beta-Si3N4 (space group P63/m), interstitial Pt, charge -1, spin 1/2, about C3h symmetry, nucleus: N with 3 Si at 1.74 to 1.77 Å, 2.55 Å from the atom with the most spin, mean of 3 alike
functional: HSE
remark: this charge is never the stable one
¹⁴N isotropic hyperfine coupling constant: 13.4 MHz
nitrogen-14 anisotropic hyperfine parameter (A∥ − a)/2: 4.28 MHz
¹⁴N NQCC: -1.62 MHz
EFG asymmetry parameter η: 0.12
Voronoi spin population of the atom: 0.081 electrons
net s-electron spin within the atom's projector augmented-wave sphere: 0.005 electrons

w-AlN, Ge replacing N (GeN), charge +2, spin 3/2, about C3v symmetry, nucleus: N with 4 Al at 1.84 to 1.91 Å, 3.17 Å from the atom with the most spin, mean of 6 alike
functional: DD-PBE0 on HSE06 geometries
¹⁴N isotropic hyperfine coupling constant: 3.42 MHz
nitrogen-14 anisotropic hyperfine parameter (A∥ − a)/2: 1.25 MHz
¹⁴N NQCC: 0.26 MHz
Voronoi spin population of the atom: 0.068 electrons

orthorhombic N₂OSi₂ (space group Cmc2₁), antisite N on the O sublattice (NO), charge 0, spin 1/2, about Cs symmetry, nucleus: N with 3 Si at 1.72 to 1.73 Å, 2.76 Å from the atom with the most spin, mean of 2 alike
functional: r²SCAN on HSE06 geometries
remark: in a test radical the isotropic part was over 25% off the all-electron value
¹⁴N isotropic hyperfine coupling constant: 2.23 MHz
nitrogen-14 anisotropic hyperfine parameter (A∥ − a)/2: 2.22 MHz

α-GaN, vacancy-Al pair (VGa–AlGa), charge 0, spin 3/2, about Cs symmetry, nucleus: N with 1 Al at 1.87 Å and 2 Ga at 1.92 Å, 3.51 Å from the atom with the most spin
functional: r²SCAN on HSE06 geometries
remark: in a test radical the isotropic part was over 25% off the all-electron value
¹⁴N isotropic hyperfine coupling constant: 16.1 MHz
nitrogen-14 anisotropic hyperfine parameter (A∥ − a)/2: 9.25 MHz

4H-CSi, N-P pair (Nᵢ–P(Si)), 4H polytype, charge +1, spin 1/2, on the quasi-cubic site of Si, about C1 symmetry, nucleus: N with 1 C at 1.36 Å and 2 Si at 1.70 to 1.72 Å, part of the defect, 1.36 Å from the atom with the most spin
functional: DD-PBE0 on HSE06 geometries
¹⁴N isotropic hyperfine coupling constant: -2.34 MHz
nitrogen-14 anisotropic hyperfine parameter (A∥ − a)/2: 4.87 MHz
¹⁴N NQCC: -3.50 MHz
Voronoi spin population of the atom: 0.077 electrons